First-principles data

We ran HSE06 ΔSCF on r2SCAN geometries on an In atom (neighbours O at 2.06, 2.09, 2.17, 2.17 and 2.23 Å; nearest metal In at 3.09 Å; 2.61 Å from the defect) at an O vacancy (charge +2; the missing O was bonded to 3 In and 1 Ga; nearest metals In at 2.4 Å, In at 2.4 Å, Ga at 2.5 Å, In at 2.6 Å and Ga at 3.1 Å) in amorphous In-Ga oxide (In:Ga = 1:1) (remark: not checked against measurements; a learned potential made the glass; includes a lasting rearrangement of the glass; without the cell's charged background, about 0.2 eV higher per unit of positive charge) and found that its core-level In 3d binding-energy shift (relative to its element's mean in the defect-free film) is 0.22 eV.
When a Ru-for-Al substitution in Al$_{8}$As$_{7}$Sb (space group F$\bar{4}$3m) (site 16e of an ordered alloy, neighbours 3×As and 1×Sb, ⟨d⟩ = 2.49 Å) is calculated with DD-RSH-CAM, the zero phonon line (electron capture at charge +1) is 1.04 eV, the relaxation energy (electron capture at charge +1) is 0.22 eV, the mean phonon energy (electron capture at charge +1) is 29 meV, the lower bound on the Huang Rhys factor (electron capture at charge +1) is 7.7, the classical barrier to nonradiative capture (electron capture at charge +1) is 0.77 eV and the emission peak if radiative (electron capture at charge +1) is 0.82 eV.
When a shorted capacitor of tetragonal (P4mm) BaTiO3 (001) on SrO-ended SrRuO3(001) and under TiN(001) (17 cation planes thick, ending in TiO2, cubic perovskite SrRuO3 and rock-salt TiN strained to fit the film, abrupt single-domain model, polarized away from the top interface, reached by spontaneous reversal from the opposite polarity) is calculated with LDA on r2SCAN+rVV10 geometries (remark: the same calculation in HSE06 missed its lab check; the top electrode is strained by up to 6.1%; sensitive to spin; carriers spilled into the film in r2SCAN+rVV10, so barriers and fields reflect a pinned band edge, not the interface), the electron barrier (interface that the polarization points away from) is -0.04 eV, the electron barrier (interface that the polarization points toward) is -0.04 eV, the hole barrier (interface that the polarization points away from) is 1.82 eV and the hole barrier (interface that the polarization points toward) is 1.82 eV.
When the band of the O-H stretch of weakly hydrogen-bonded OH bonded to Si (the higher in wavenumber of 2 such; one mode per cell) at the reacting site before the step Mg-O-H* + Hf(NMe2)4 → Mg-O-Hf(NMe2)3* + HNMe2 (earlier: MgCp2 binds at O-H and loses Cp as CpH, then H2O replaces the grafted group's Cp with OH, releasing CpH) on OH-terminated α-cristobalite SiO$_{2}$(101) with 4.9 single Si-OH groups per nm² (slab model with a cell area of 1.6 nm²) is calculated with GGA-PBEsol (remark: not checked against measurements; other bonds also changed, which the equation doesn't show), the infrared intensity (per cell, field normal to the surface) is 11 km/mol.
We ran DD-PBE0 on HSE06 geometries on W at a substitutional site in Ge (at the measured lattice, charge 0, spin 1, about Td symmetry, nucleus: W with 4 Ge at 2.48 Å, part of the defect and with the most spin) (remark: transition-metal guests' couplings missed their lab check; the orbital term is left out, and may be large; the isotropic part lacks core polarization) and found that its axial ¹⁸³W hyperfine coupling b (A∥ = a + 2b) is 0.00 MHz.
When interstitial Si in MoSi2 (space group I4/mmm) is calculated with r2SCAN + transition-state theory with r2SCAN vibrations (remark: this method missed its lab check on diffusion in compounds), the log10 of the defect's own diffusion coefficient in cm²/s at 300 °C (in the basal plane) is -5.6.
When the reaction H* + H* → H2(g) (recombinative desorption) at two bonded surface atoms (Ga-H and As-H) on otherwise adsorbate-free In$_{0.5}$Ga$_{0.5}$As(110) surface (1.46 nm² simulation cell) is calculated with r2SCAN+rVV10 (remark: one random arrangement of the alloy), the zero-point correction to the activation barrier is -0.08 eV and the zero-point correction to the reaction energy (to the separated products) is -0.11 eV.
We ran GGA-PBEsol on B substituting for Si at the coincidence interface of Si-terminated NiSi2(111) with Ta-terminated WC-type TaN(0001) (one solute atom per 0.88 nm², matched at 7:12 surface cells, rotated by 10.9°, TaN strained by -1% and -1%) (remark: the same calculation in r2SCAN missed its lab check; an idealized interface, with no sites tried inside the TaN; the conductor would break within itself first) and found that its Rice-Wang change in the work of separation per solute atom (negative if embrittling) (solute on the TaN fracture surface) is 0.69 eV.
We ran rev-vdW-DF2 on the reaction Ir(hfac)(CO)2* → Ir(CO)2* + hfac* on Ir(211) precovered with 2.2 B per nm² (1.82 nm² cell, hfac: hexafluoroacetylacetonate) (remark: this method missed its lab check on clean surfaces' barriers; DFT didn't follow the whole path) and found that its activation barrier from the adsorbed reactant is 0.85 eV and its energy of the transition state relative to the gas-phase reactant is -2.50 eV.
We ran r2SCAN ΔSCF on HSE06 geometries on a Hf atom (bonded to 6 O at 1.95 to 2.33 Å; 3.3 Å from the defect's centre; 3.3 Å into the amorphous HfO2 from the SiO2/HfO2 interface nearest the channel's lower face) at an O vacancy (charge 0; 4.8 Å into the amorphous HfO2 from the SiO2/HfO2 interface nearest the channel's upper face) in a stack of film of HfO$_{2}$ on SiO$_{2}$-covered Si(110) (remark: atoms' shifts narrowly missed their lab check; one small model of the interface; a final state kept from drawing electrons into an empty level; the frozen core made Hf's shifts 21% too large in test molecules) and found that its core-level Hf 4f binding-energy shift (relative to the mean line inside the amorphous HfO2 without the defect) is -0.04 eV.
When Cl_1 on Al(110) is calculated with GGA-PBEsol (remark: the same calculation in r2SCAN+rVV10 missed its lab check on barriers), the hopping diffusion barrier in the easiest direction is 0.085 eV and the hopping diffusion barrier in the second easiest direction is 0.270 eV.
When ZnEt2 adsorbed on fluorinated α-Al2O3(1-102), with 8.2 terminal F and 8.2 bridging F per nm² (coverage 0.82 per nm², reacted: split into ZnC2H5 (on F) and C2H5 (on Al), 1 Zn-C bond opened) is calculated with rev-vdW-DF2//r2SCAN+rVV10 (remark: not checked against measurements; the surface is metastable, as it has a lower form; other products may be lower), the reactive adsorption energy from the gas (negative if exothermic) is -2.19 eV.
When the fourth intermediate in the aqueous cleavage of the Si-O bond of SiF3-OSn(OH)3 (a cluster model of a silicate of Sn) by F⁻ (3 further explicit waters, etchant at 1 mol/L, associative path; at this point: adduct) is calculated with ωB97M-V/SMD//B3LYP-D4, the Si-O Wiberg bond order (bond to the leaving group) is 0.43, the intrinsic atomic orbital charge on the central Si is 1.97 e and the intrinsic atomic orbital charge on the leaving O is -0.84 e.
We ran LAK on r2SCAN geometries on a Ga atom (bonded to 4 O; 3.66 Å from the defect) (the lower in coupling of 2 such) at interstitial H (charge -1; as H on metal; nearest metals Ga at 1.6 Å, Ga at 2.4 Å, Zn at 3.0 Å, Zn at 3.2 Å and Zn at 3.3 Å) in a-Ga-Zn-O (cation ratio Ga:Zn = 1:2) (remark: such values missed their lab check; a learned potential made the glass; usually not the lowest form at this charge; includes a lasting rearrangement of the glass) and found that its quadrupole coupling C_Q of ⁷¹Ga is -7.0 MHz.
We ran ωB97M-V/SMD//B3LYP-D4 with 12 explicit outer waters on the aqueous equilibrium [Ge(C3H2O4)(OH)4]²⁻ + C3H4O4 ⇌ [Ge(C3H2O4)2(OH)2]²⁻ + 2 H2O (ligand, in any protonation state: malonate) (remark: not checked against measurements, and ωB97M-V/SMD's mean absolute error on binding constants is 2.5 log units; a species often fell apart among outer waters) and found that its log10 of the equilibrium constant at 25 °C is 8.4 and its standard Gibbs energy of reaction at 25 °C is -47.7 kJ/mol.
We ran PW6B95-D3(BJ)//ωB97X-D3(BJ) on the gas-phase conversion of TiHF$_{3}$ to TiH$_{2}$F$_{2}$ via protonolysis by H$_{2}$ with release of HF (remark: the same calculation in ωB97M-V missed its lab check on transition metals' reaction enthalpies) and found that its reaction enthalpy at 298 K is 207.0 kJ/mol.